Mg on Ga's site next to interstitial H in zinc-blende GaAs [F-43m] (charge -1, spin 1/2, about Cs symmetry, nucleus: As with 3 Ga at 2.41 to 2.42 Å, 1 H at 2.55 Å and 1 Mg at 2.55 Å, 2.55 Å from the atom with the most spin) was studied in PBEsol on HSE06 geometries (remark: this charge is never the stable one; not fully relaxed), where its ⁷⁵As nuclear quadrupole coupling constant equals -89.2 MHz and its spin-up minus spin-down electron count in the atom's Voronoi cell equals 0.017 electrons.